Simulation summary

Task: estimate the DD-r²SCANH with spin-orbit coupling result for potassium lanthanum tetrafluoride (No. 141).
Answer: excess of the smallest direct bandgap over the fundamental bandgap at the DD-r2SCANH level 0.00 eV

Q: What does HSE06 give for AuLu2O2F3 (No. 12)?
A: The calculated E_gap is 4.64 eV.

Q: What does r²SCAN give for MnNiAs2 (P-3m1)?
A: The shear modulus of elasticity is 50 GPa and the elastic modulus (E) is 126 GPa.

Q: What does r²SCAN+U give for the cadmium chromium oxide Cd2CrO4 (No. 227) (remark: the magnetic order is undecided)?
A: The magnetization M is 0.29 μB/atom.

Task: estimate the GGA-PBE result for the magnesium titanium hydride MgTi10H8 (No. 166).
Answer: E_form -0.25 eV per atom

Task: estimate the r²SCAN result for Sb2O3 (P42/nmc).
Answer: volumetric mass density 5.78 g/cc, E_hull (compound itself excluded from the hull) 55 meV/atom and cohesive energy 4.07 eV per atom
In the lab, Sb2O3 (phase not stated) shows a cohesive energy of 4.14 eV per atom (heats of formation). In the lab, Sb2O3 (valentinite, Pccn) shows a density of 5780 kg/m³ (293 K).

Task: estimate the r²SCAN+U result for CoZn2SbO6 (No. 146).
Answer: E_form -1.53 eV per atom

Task: estimate the r²SCAN result for La2Ni6Cu11 intermetallic (No. 166).
Answer: atomic volume 13.4 Å³/atom

Task: estimate the HSE06 result for monolithium phosphate (No. 4).
Answer: calculated E_gap 7.36 eV

Task: estimate the r²SCAN result for Cs2SeO3 (Pnma).
Answer: atomic volume 25.1 Å³/atom

Task: estimate the r²SCAN+U+rVV10 result for iron trichloride (No. 167).
Answer: calculated direct gap Eg^dir 1.99 eV

Q: What does GGA-PBE give for LiMnPtSn intermetallic (No. 216)?
A: The magnetization M is 1.00 μB/atom.

Task: estimate the r²SCAN result for BaCu2P4 (Cmce).
Answer: magnetization M 0.00 μB/atom

Q: What does GGA-PBE give for the titanium aluminum silicide TiAl2Si (No. 129)?
A: The B0 is 112 GPa.

Q: What does r²SCANh give for Li7SiSb (P3m1)?
A: The volumetric mass density is 2.27 g/cc and the E_hull (compound itself excluded from the hull) is 18 meV/atom.

Task: estimate the r²SCAN result for Nb2SiTe4 (No. 14).
Answer: magnetization M 0.00 μB/atom